Computed values

RhF6 adsorbed on Rh(111) with a precoverage of 5.0 C2H5 nm⁻², 1.01 nm² cell / rev-vdW-DF2 / d_min(F–Rh), adsorbate F to surface Rh: 2.08 Å / max. Rh-F bond length (adsorbate): 2.03 Å